formula  system  functional  remark  result
loss of one I atom from adsorbed SiHI to the surface, forming SiH* and I*, on Si-terminated CoSi2(111)  -  harmonic transition-state theory on rev-vdW-DF2  this method missed its lab check on barriers  base-10 logarithm of the forward reaction rate constant in s⁻¹ at 200 °C 9.2; base-10 logarithm of the forward reaction rate constant in s⁻¹ at 300 °C 9.8; base-10 logarithm of the forward reaction rate constant in s⁻¹ at 400 °C 10.3; log10 of the backward rate constant in site⁻¹ s⁻¹ at 300 °C and unit coverages 7.0
*CH3N(CH2)NH2 → *CH2N(CH2)NH2 + *H over Ir(111)  -  harmonic transition-state theory on rev-vdW-DF2  this method missed its lab check on barriers  base-10 logarithm of the forward reaction rate constant in s⁻¹ at 200 °C 6.5; base-10 logarithm of the forward reaction rate constant in s⁻¹ at 300 °C 7.7; base-10 logarithm of the forward reaction rate constant in s⁻¹ at 400 °C 8.5; log10 of the backward rate constant in site⁻¹ s⁻¹ at 300 °C and unit coverages 4.9
the reaction cyclo[CH(SiCl2)CHCHCHCH]* → cyclo[CH(SiCl)CHCHCHCH]* + Cl* on Si-terminated NiSi2(111)  -  harmonic transition-state theory on optB88-vdW//rev-vdW-DF2  the same calculation in rev-vdW-DF2 missed its lab check on barriers  base-10 logarithm of the forward reaction rate constant in s⁻¹ at 200 °C 2.7; base-10 logarithm of the forward reaction rate constant in s⁻¹ at 300 °C 4.4; base-10 logarithm of the forward reaction rate constant in s⁻¹ at 400 °C 5.7; log10 of the backward rate constant in site⁻¹ s⁻¹ at 300 °C and unit coverages 5.5
reaction Ir(acac)(CO)* → Ir(acac)* + CO* on Al/Ir-terminated IrAl(110)  acac: acetylacetonate  harmonic transition-state theory on RPBE//rev-vdW-DF2  the barrier may be far too high, as the path may not begin at the reactant's lowest pose  base-10 logarithm of the forward reaction rate constant in s⁻¹ at 200 °C 13.0; base-10 logarithm of the forward reaction rate constant in s⁻¹ at 300 °C 13.1; base-10 logarithm of the forward reaction rate constant in s⁻¹ at 400 °C 13.1; log10 of the backward rate constant in site⁻¹ s⁻¹ at 300 °C and unit coverages 12.5
*C2H5 → *CH3CH + *H over Ru(0001)  -  harmonic transition-state theory on rev-vdW-DF2  this method missed its lab check on barriers  base-10 logarithm of the forward reaction rate constant in s⁻¹ at 200 °C 11.6; base-10 logarithm of the forward reaction rate constant in s⁻¹ at 300 °C 11.9; base-10 logarithm of the forward reaction rate constant in s⁻¹ at 400 °C 12.1; log10 of the backward rate constant in site⁻¹ s⁻¹ at 300 °C and unit coverages 6.7
dissociation of adsorbed AlCl3 into adsorbed AlCl2 and Cl on the Al/Co-terminated CoAl(110) surface  -  harmonic transition-state theory on RPBE//rev-vdW-DF2  it probably has a faster way to split; DFT didn't follow the whole path  base-10 logarithm of the forward reaction rate constant in s⁻¹ at 200 °C 7.2; base-10 logarithm of the forward reaction rate constant in s⁻¹ at 300 °C 8.1; base-10 logarithm of the forward reaction rate constant in s⁻¹ at 400 °C 8.8; log10 of the backward rate constant in site⁻¹ s⁻¹ at 300 °C and unit coverages 5.8; log10 of the probability of reaction per surface impingement from the gas at 300 °C -0.3
reaction Ti(CH3)(Cp)* → Ti(CH3)* + (Cp)* on Si-terminated TiSi(210) (axes b < c < a)  -  harmonic transition-state theory on optB88-vdW//rev-vdW-DF2  the same calculation in rev-vdW-DF2 missed its lab check on barriers; the saddle has no imaginary mode on a rigid slab; DFT didn't follow the whole path  base-10 logarithm of the forward reaction rate constant in s⁻¹ at 200 °C -5.2; base-10 logarithm of the forward reaction rate constant in s⁻¹ at 300 °C -2.0; base-10 logarithm of the forward reaction rate constant in s⁻¹ at 400 °C 0.2; log10 of the backward rate constant in site⁻¹ s⁻¹ at 300 °C and unit coverages 10.2
the reaction CHCHCCHCHO* → CHCHCCHCO* + H* on Cu(111)  -  harmonic transition-state theory on optB88-vdW//rev-vdW-DF2  the same calculation in rev-vdW-DF2 missed its lab check on barriers  base-10 logarithm of the forward reaction rate constant in s⁻¹ at 200 °C 5.3; base-10 logarithm of the forward reaction rate constant in s⁻¹ at 300 °C 6.7; base-10 logarithm of the forward reaction rate constant in s⁻¹ at 400 °C 7.8; log10 of the backward rate constant in site⁻¹ s⁻¹ at 300 °C and unit coverages 10.1
surface reaction C2H6* → C2H5* + H* on the Al-terminated γ-TiAl(110) surface  -  harmonic transition-state theory on optB88-vdW//rev-vdW-DF2  the same calculation in rev-vdW-DF2 missed its lab check on barriers  base-10 logarithm of the forward reaction rate constant in s⁻¹ at 200 °C -3.2; base-10 logarithm of the forward reaction rate constant in s⁻¹ at 300 °C -0.7; base-10 logarithm of the forward reaction rate constant in s⁻¹ at 400 °C 1.1; log10 of the probability of reaction per surface impingement from the gas at 300 °C -12.6
reaction Ti(N(CH3)2)3Cp(NH)* + H* → Ti(N(CH3)2)2Cp(NH)* + HN(CH3)2* on N/Ti-terminated TiN(100)  -  harmonic transition-state theory on r²SCAN+rVV10//rev-vdW-DF2  the same calculation in rev-vdW-DF2 missed its lab check on barriers; a lower path, on which other bonds change too, may exist  lg(kf/s⁻¹) at 200 °C, site-normalised, unit coverages 4.1; lg(kf/s⁻¹) at 300 °C, site-normalised, unit coverages 5.6; lg(kf/s⁻¹) at 400 °C, site-normalised, unit coverages 6.6; log10 of the backward rate constant in site⁻¹ s⁻¹ at 300 °C and unit coverages -10.7
surface step SiIOH(ads) → OH(ads) + SiI(ads) on CsCl-structured RuSi(110) with mixed Ru/Si termination  -  harmonic transition-state theory on RPBE//rev-vdW-DF2  the saddle has no imaginary mode on a rigid slab  base-10 logarithm of the forward reaction rate constant in s⁻¹ at 200 °C 1.7; base-10 logarithm of the forward reaction rate constant in s⁻¹ at 300 °C 3.5; base-10 logarithm of the forward reaction rate constant in s⁻¹ at 400 °C 4.7; log10 of the backward rate constant in site⁻¹ s⁻¹ at 300 °C and unit coverages 8.7
loss of one F atom from adsorbed AlH3F to the surface, forming AlH3* and F*, on Al-terminated RuAl(100)  -  harmonic transition-state theory on optB88-vdW//rev-vdW-DF2  the same calculation in rev-vdW-DF2 missed its lab check on barriers  base-10 logarithm of the forward reaction rate constant in s⁻¹ at 200 °C 5.0; base-10 logarithm of the forward reaction rate constant in s⁻¹ at 300 °C 6.5; base-10 logarithm of the forward reaction rate constant in s⁻¹ at 400 °C 7.6; log10 of the backward rate constant in site⁻¹ s⁻¹ at 300 °C and unit coverages 9.6
Me-amd* + CH3CH2OH* → HMe-amd* + CH3CH2O* on the Ni(111) surface  HMe-amd: N,N'-dimethylacetamidine, Me-amd: N,N'-dimethylacetamidinate  harmonic transition-state theory on rev-vdW-DF2  this method missed its lab check on barriers  lg(kf/s⁻¹) at 200 °C, site-normalised, unit coverages 10.4; lg(kf/s⁻¹) at 300 °C, site-normalised, unit coverages 10.5; lg(kf/s⁻¹) at 400 °C, site-normalised, unit coverages 10.5; log10 of the backward rate constant in site⁻¹ s⁻¹ at 300 °C and unit coverages 9.8
the reaction MoOBr2* → MoOBr* + Br* on Mo/N-terminated β-Mo2N(001)  -  harmonic transition-state theory on optB88-vdW//rev-vdW-DF2  the same calculation in rev-vdW-DF2 missed its lab check on barriers  base-10 logarithm of the forward reaction rate constant in s⁻¹ at 200 °C 9.2; base-10 logarithm of the forward reaction rate constant in s⁻¹ at 300 °C 9.8; base-10 logarithm of the forward reaction rate constant in s⁻¹ at 400 °C 10.3; log10 of the backward rate constant in site⁻¹ s⁻¹ at 300 °C and unit coverages 1.4
reaction chain-C6* → CCCCC* + C* on Co/Si-terminated CoSi(100)  chain-C6: a chain of bare carbon atoms  harmonic transition-state theory on r²SCAN+rVV10//rev-vdW-DF2  the same calculation in rev-vdW-DF2 missed its lab check on barriers; the barrier may be far too high, as the path may not begin at the reactant's lowest pose; the slab's lower magnetic state isn't used  base-10 logarithm of the forward reaction rate constant in s⁻¹ at 200 °C -2.6; base-10 logarithm of the forward reaction rate constant in s⁻¹ at 300 °C 0.0; base-10 logarithm of the forward reaction rate constant in s⁻¹ at 400 °C 1.8
reaction ScCp2* → Sc(cyclo[CCHCHCHCH])(Cp)* + H* on Al/Sc-terminated Al3Sc(111)  -  harmonic transition-state theory on rev-vdW-DF2  this method missed its lab check on barriers  base-10 logarithm of the forward reaction rate constant in s⁻¹ at 200 °C 5.8; base-10 logarithm of the forward reaction rate constant in s⁻¹ at 300 °C 7.0; base-10 logarithm of the forward reaction rate constant in s⁻¹ at 400 °C 7.9; log10 of the backward rate constant in site⁻¹ s⁻¹ at 300 °C and unit coverages 2.5
elementary step CCHO* + O* → CCO* + OH* on Mo(321)  -  harmonic transition-state theory on RPBE//rev-vdW-DF2  -  lg(kf/s⁻¹) at 200 °C, site-normalised, unit coverages -4.4; lg(kf/s⁻¹) at 300 °C, site-normalised, unit coverages -1.3; lg(kf/s⁻¹) at 400 °C, site-normalised, unit coverages 0.8; log10 of the backward rate constant in site⁻¹ s⁻¹ at 300 °C and unit coverages 2.7
step NH2* + O* → NH* + OH* on the Si-terminated (112) facet of the tetragonal phase of MoSi2  -  harmonic transition-state theory on RPBE//rev-vdW-DF2  a much lower path may exist  lg(kf/s⁻¹) at 200 °C, site-normalised, unit coverages 1.2; lg(kf/s⁻¹) at 300 °C, site-normalised, unit coverages 3.1; lg(kf/s⁻¹) at 400 °C, site-normalised, unit coverages 4.4; log10 of the backward rate constant in site⁻¹ s⁻¹ at 300 °C and unit coverages 3.1
the reaction CH3C(O)NCH* + O* → CH3C(O)NC* + OH* on Rh(111)  -  harmonic transition-state theory on r²SCAN+rVV10//rev-vdW-DF2  the same calculation in rev-vdW-DF2 missed its lab check on barriers; the slab's lower magnetic state isn't used  lg(kf/s⁻¹) at 200 °C, site-normalised, unit coverages -1.8; lg(kf/s⁻¹) at 300 °C, site-normalised, unit coverages 1.0; lg(kf/s⁻¹) at 400 °C, site-normalised, unit coverages 2.9; log10 of the backward rate constant in site⁻¹ s⁻¹ at 300 °C and unit coverages -1.0
SiH2I2_ad → SiHI2_ad + H_ad on PtSi (011) (Si-terminated, axes b < a < c)  -  harmonic transition-state theory on r²SCAN+rVV10//rev-vdW-DF2  the same calculation in rev-vdW-DF2 missed its lab check on barriers; the barrier may be too low, as DFT didn't follow the whole path  base-10 logarithm of the forward reaction rate constant in s⁻¹ at 200 °C 9.8; base-10 logarithm of the forward reaction rate constant in s⁻¹ at 300 °C 10.3; base-10 logarithm of the forward reaction rate constant in s⁻¹ at 400 °C 10.6; log10 of the backward rate constant in site⁻¹ s⁻¹ at 300 °C and unit coverages -3.6; log10 of the probability of reaction per surface impingement from the gas at 300 °C -1.3
CNH2* ⟶ CNH* + H* at the Si-terminated (011) facet of RhSi (MnP structure type, lattice constants b < a < c)  -  harmonic transition-state theory on r²SCAN+rVV10//rev-vdW-DF2  the same calculation in rev-vdW-DF2 missed its lab check on barriers  base-10 logarithm of the forward reaction rate constant in s⁻¹ at 200 °C 3.0; base-10 logarithm of the forward reaction rate constant in s⁻¹ at 300 °C 4.8; base-10 logarithm of the forward reaction rate constant in s⁻¹ at 400 °C 6.0; log10 of the backward rate constant in site⁻¹ s⁻¹ at 300 °C and unit coverages 4.3
the reaction MoOCl4* + SiH3* → MoOCl3* + SiH3Cl* on Si-terminated Mo5Si3(110)  -  harmonic transition-state theory on RPBE//rev-vdW-DF2  further bonds break past the saddle  lg(kf/s⁻¹) at 200 °C, site-normalised, unit coverages -4.3; lg(kf/s⁻¹) at 300 °C, site-normalised, unit coverages -1.2; lg(kf/s⁻¹) at 400 °C, site-normalised, unit coverages 1.0
reaction AlH(Cp)* → Al(Cp)* + H* on Al-terminated Al3Ta(110)  -  harmonic transition-state theory on optB88-vdW//rev-vdW-DF2  the same calculation in rev-vdW-DF2 missed its lab check on barriers; the saddle is mainly another motion than the bond's breaking  base-10 logarithm of the forward reaction rate constant in s⁻¹ at 200 °C 7.1; base-10 logarithm of the forward reaction rate constant in s⁻¹ at 300 °C 8.2; base-10 logarithm of the forward reaction rate constant in s⁻¹ at 400 °C 9.0
C2H5* fragmentation step giving CH3* + CH2* on a NiAl(110) slab with an Al/Ni mixed termination  -  harmonic transition-state theory on rev-vdW-DF2  this method missed its lab check on barriers  base-10 logarithm of the forward reaction rate constant in s⁻¹ at 200 °C -1.8; base-10 logarithm of the forward reaction rate constant in s⁻¹ at 300 °C 0.6; base-10 logarithm of the forward reaction rate constant in s⁻¹ at 400 °C 2.4; log10 of the backward rate constant in site⁻¹ s⁻¹ at 300 °C and unit coverages 6.5